DFT results

With HSE06, we obtain for a Ga atom (bonded to 3 N at 2.02 to 2.06 Å and 1 Si at 2.62 Å; 1.6 Å from the defect's centre; 0.3 Å into the GaN from the interface at the Ga face (0001) of GaN) at an O vacancy (charge 0; 1.2 Å into the amorphous SiO2 from the interface at the Ga face (0001) of GaN) in a stack of SiO<sub>2</sub>/GaN (polar faces) (remark: one small model of the interface) a ground-state IAO charge of Ga of 0.51 e.
With optB88-vdW//rev-vdW-DF2, we obtain for the reaction Rh(MeCp)* + O* → Rh(cyclo[C(CH2)CHCHCHCH])* + OH* on Rh(111) (remark: the same calculation in rev-vdW-DF2 missed its lab check; the barrier may be too low, as DFT didn't follow the whole path) an activation energy relative to the separately adsorbed reactants of 1.09 eV.
Calculations on Mo(CO)6 adsorbed on a full inhibitor layer of isopropanol (bound by iPrOH + OH* → C3H7O* + H2O; 3.6 per nm²), less one molecule per cell, on a-Al<sub>2</sub>O<sub>3</sub> (7.2 OH/nm²) (simulation cell cross-section 1.11 nm²) with transition-state theory on HSE06-D3(BJ)//r2SCAN+rVV10 (remark: not checked against measurements; one patch of a glass that a learned potential made; the slab has a lower form; with estimated vibrations) yield an activation energy for molecular desorption from the Arrhenius equation at 250 °C of 0.58 eV, a log10 of the rate constant for non-dissociative desorption in s⁻¹ at 150 °C of 9.5, a log10 of the rate constant for non-dissociative desorption in s⁻¹ at 250 °C of 10.9 and a log10 of the rate constant for non-dissociative desorption in s⁻¹ at 350 °C of 11.7.
Calculations on an O atom (bonded to C, and to Hf of the surface; O-C 1.27 Å, O-surface Hf 2.20 Å) of intact adsorbed CoCp(CO)2 on hydroxylated monoclinic HfO2(-111), with 2.3 terminal OH and 2.3 bridging OH per nm² (coverage 0.76 per nm²) with HSE06 ΔSCF on r2SCAN+rVV10 geometries (remark: its lab check passed, but had no case like this; a bond of the surface opens) yield an O 1s core-electron binding energy (CEBE) from the adsorbate-free substrate's vacuum level on a scale anchored to one measured line of 536.44 eV and an O 1s binding energy shift relative to the substrate peak of 1.25 eV.
With HSE06 on r2SCAN geometries, we obtain for a Zn atom (bonded to 4 O; to 5 O without the defect; 2.57 Å from the defect) at an O vacancy (charge 0; the missing O was bonded to 2 In and 2 Zn; nearest metals Zn at 1.7 Å, In at 1.9 Å, In at 2.1 Å, Zn at 2.6 Å and Zn at 3.2 Å) in InGaZnO<sub>4</sub> quenched into the amorphous state at 270 K ps⁻¹ (remark: such values missed their lab check; a learned potential made the glass) a ⁶⁷Zn NQCC (C_Q) of -16.2 MHz.
Calculations on LuPdSn [P-62m, No. 189] (r2SCAN-relaxed structure) with LAK yield a product of bulk resistivity and electron mean free path for current along a, with constant mean free path of 44.3 ×10⁻¹⁶ Ω m², a (ρ₀λ)_c, constant mean free path of 10.8 ×10⁻¹⁶ Ω m² and a constant-mean-free-path ρλ (harmonic mean over the three principal axes) of 21.8 ×10⁻¹⁶ Ω m².
Calculations on a free-standing (100) film of 6 cation layers cut from antipolar orthorhombic (Pbca) ZrO2 (indexed on a 10.1 × 5.3 × 5.1 Å cell, with 2 × (O added as a peroxide) on each face per 27 Å² cell) with r2SCAN+rVV10 (remark: not checked against measurements) yield a cation interlayer relaxation Δd_1,2 vs. bulk (counted from the surface inward, top and bottom averaged) of 1.7 %, a cation interlayer relaxation Δd_2,3 vs. bulk (counted from the surface inward, top and bottom averaged) of -0.1 % and a cation interlayer relaxation Δd_3,4 vs. bulk (counted from the surface inward, top and bottom averaged) of 0.2 %.
With r2SCAN+rVV10, we obtain for the reaction HCOOH → CHO2* + H* (by C-H scission) on bare copper(111) (simulation cell cross-section 0.88 nm²) a Bader partial charge on the reacting Cu atom in the transition-state structure of 0.11 e, a Bader partial charge on the reacting C atom in the transition-state structure of 1.45 e and a Bader partial charge on the reacting H atom in the transition-state structure of -0.08 e.